Calculated properties

1. a-InGaZnO (In:Ga:Zn = 1:1:2), O atom (bonded to 2 Ga and 1 Zn; 3.35 Å from the defect) at an O vacancy holding one H (charge -1; as H on metal; the missing O was bonded to 1 In, 1 Ga and 2 Zn; nearest metals Zn at 1.9 Å, Zn at 1.9 Å, In at 2.5 Å, Ga at 2.9 Å and In at 3.4 Å): DFT (r2SCAN) (remark: not checked against measurements; a learned potential made the glass; it may ionize in a larger cell; metals trap two of the electrons, and in HSE06 such forms are almost never as stable as charge +1; includes a lasting rearrangement of the glass; without the cell's charged background, about 0.2 eV higher per unit of positive charge; with the core hole its sign may differ) initial-state chemical shift of the O 1s binding energy from its mean in the defect-free film -0.38 eV, initial-state chemical shift of the O 1s XPS binding energy from the same atom's defect-free value 0.11 eV
2. N vacancy in a TiN(001)/amorphous SiO₂/TiN(001) stack with 1.7 more O per nm², 4.2 Å inside the electrode from interface 1, at a site bonded to 6 Ti, 8.6×10¹³ per cm²: hybrid DFT (HSE06) (remark: one site in one model; only its sign was checked against measurements) ΔSBH for electrons (positive = increase in effective work function) 0.00 eV